Computed values

DFT (r2SCAN) run on Rh2TiGa (Fm-3m) finished: ΔE_f = -0.92 eV atom⁻¹
DFT (r2SCAN) run on marcasite-type iron diphosphide (Pnnm) finished: atomic volume = 12.6 Å³ per atom
DFT (r2SCAN) run on LiCu2TaS4 (P-42m) finished: D_calc = 4.03 g/cc, formation energy ΔE_cp relative to the most competing phases = 16 meV/atom, cohesive energy E_c = 4.57 eV atom⁻¹
r2SCAN+rVV10, Reuss's bound at 300 K run on K3BaSbTe (Pmma) finished: Reuss-averaged bulk modulus B_R at 300 K (r2SCAN+vdW) = 18.8 GPa
DFT (r2SCAN) run on ReSi2O3(PO4)3 (P-1) finished: high-frequency dielectric constant ε_∞ (r2SCAN) = 2.73
an optimally tuned hybrid (PBE-based) run on LiScSe2 (R-3m) finished: optimally tuned short-range exact-exchange fraction = 33.8 %, spread of the WF selected for tuning = 2.45 Å²
DFT (r2SCAN) run on ZrTiInN (P-3m1) finished: charge-current spin polarization P_j (majority spin positive) = 0.0 %, minimum plasma frequency over all directions = 2.19 eV, max. eigenvalue of the ω_p tensor = 3.14 eV, ρλ figure of merit = 23.7 10⁻¹⁶ Ω m², resistivity × electron MFP, best axis = 19.3 10⁻¹⁶ Ω m², resistivity–mean free path product along the least favorable axis = 42.9 10⁻¹⁶ Ω m²
HSE06+D3 run on LaBi2Te3I3 (P31m) finished: atomic volume = 37.5 Å³ per atom
r2SCAN+rVV10 run on LiZnVS4 (I-4) finished: atomic volume = 21.6 Å³ per atom
r2SCAN+rVV10 run on KBi (P21/c) finished: ΔE_f = -0.48 eV atom⁻¹
DFT (r2SCAN) run on NaZnAs (P4/nmm) finished: D_calc = 4.47 g/cc
DFT (r2SCAN) run on Dy2AlSi2 (Immm) finished: D_calc = 6.72 g/cc, formation energy ΔE_cp relative to the most competing phases = -15 meV/atom, N(E_F) = 0.43 per eV per atom